compound	case	theory	remark	result
Si0.5Ge0.5(100)-(2×1), with one H on each dimer atom	etch step (*Ge)(*Si)(*SiH)Ge(OH) + H2O(g) + H2O(g) → (*Ge)(*SiH)Ge(OH)2 + *SiH + H2O(g) (H2O breaking the Ge-Si back bond, with a second H2O as the proton's relay), at the Ge that starts bonded to O at 1.81, Si at 2.40, Si at 2.48 and Ge at 2.45 Å, whose 2.40 Å bond breaks, 1.22 nm² cell	HSE06-D3(BJ)//r2SCAN+rVV10 with a ωB97M-V cluster correction	r2SCAN+rVV10 missed its lab check on barriers; one random arrangement of the alloy	forward barrier from the adsorbed state 2.33 eV; ΔE_TS vs. isolated reactants 1.41 eV; E(TS) − E(adsorbed products) 1.57 eV
β-Si3N4(0001) with a mixed termination of 6.0 NH and 6.0 F per nm²	etch step (*N)2(*NH)SiF + HF(g) + HF(g) → (*N)(*NH)SiF2 + *NH + HF(g) (HF breaking the Si-N back bond (to *N), with a second HF as the proton's relay), 1.50 nm² supercell	RPBE//r2SCAN+rVV10	r2SCAN+rVV10 missed its lab check on barriers; the saddle may be that of another motion	forward barrier from the adsorbed state 1.12 eV; ΔE_TS vs. isolated reactants 0.94 eV; overall activation energy (maximum energy rise from any state to any later state, desorption included) 1.12 eV
(111)-oriented germanium in which every top surface atom carries one H atom	etch step (*Ge)3Ge(OH) + H2O(g) → (*Ge)2Ge(OH)2 + *GeH (H2O breaking the Ge-Ge back bond), 1.25 nm² supercell	HSE06-D3(BJ)//r2SCAN+rVV10	r2SCAN+rVV10 missed its lab check on barriers	forward barrier from the adsorbed state 2.26 eV; ΔE_TS vs. isolated reactants 1.87 eV; reverse activation energy 1.10 eV
amorphous SiOCN containing 11 atomic percent hydrogen (modeled as Si40O40N18C10H14)	reaction Si-N + CH3OH → Si-OCH3 + H-N of one molecule with one Si-N bond, at the bond site of the lowest-energy saddle point identified	r2SCAN on r2SCAN+rVV10 geometries	barely checked against measurements; the glass is a bond-switching model; probably about 0.2 eV too low, to judge by coupled cluster on molecules; the attacked bond doesn't fully break	energy barrier relative to the most stable pre-reaction complex at the bond 0.86 eV
amorphous Si2N2O surface with 1.7 NH2/nm², 3.4 OH/nm² and 3.4 NH/nm²	etch step (*N)(*O)2Si(NH2) + H2O(g) → (*O)2Si(NH2)(OH) + *NH (H2O breaking the Si-N back bond), 1.18 nm² slab cell, reaction at the Si with starting bonds of 1.63 and 1.64 Å to O and 1.71 and 1.72 Å to N, of which the 1.72 Å one is cleaved	RPBE//r2SCAN+rVV10	r2SCAN+rVV10 missed its lab check on barriers; a higher saddle may lie on the way; its edge-sharing tetrahedra may be unusually reactive; one patch of a glass that a learned potential made; one site of one small amorphous model; the surface is metastable, as it has a lower form	forward barrier from the adsorbed state 1.49 eV; ΔE_TS vs. isolated reactants 1.20 eV; reverse activation energy 0.66 eV
amorphous SiO2 with 2.1 OSiMe3 and 2.1 OH per nm²	etch step (*O)3Si(OH) + HF(g) + NH3(g) → (*O)2SiF(OH) + *OH + NH3(g) (HF breaking the Si-O back bond, with NH3 as the proton's relay), at the Si that starts bonded to O at 1.60, O at 1.61, O at 1.62 and O at 1.65 Å, whose 1.61 Å bond breaks, 1.45 nm² cell	HSE06-D3(BJ)//r2SCAN+rVV10 with a ωB97M-V cluster correction	r2SCAN+rVV10 missed its lab check on barriers; a lower path may exist; a proton is already shared or passed in the adsorbed state; one patch of a glass that a learned potential made; one site of one small amorphous model	forward barrier from the adsorbed state 1.55 eV
otherwise unpassivated InN(10-10) surface	reaction In(CH3)3(g) + NH2* → NH(In(CH3)2)* + CH4(g) (exchange with a surface group; the two bonds swap partners) at a surface In atom, H bonded to a neighbouring N, A = 1.61 nm² per cell	rev-vdW-DF2//r2SCAN+rVV10	not checked against measurements; other bonds change too; the surface rearranged as it relaxed	activation barrier from the start of the path 1.60 eV; energy of the transition state above the separated reactants -0.38 eV; reverse activation barrier measured from the adsorbed final state 1.41 eV
hydrogenated amorphous silicon, with 10% H (modelled as H12Si108)	reaction Si-H + CH3OH → Si-OCH3 + H2 of one molecule with one Si-H bond, at one 1.49 Å bond picked for a low product, with the attacked Si bonded to 1 H and 3 Si, and the leaving H to 1 Si	r2SCAN+rVV10	barely checked against measurements; a learned potential made the glass; probably about 0.2 eV too low, to judge by coupled cluster on molecules	energy barrier relative to the most stable pre-reaction complex at the bond 1.36 eV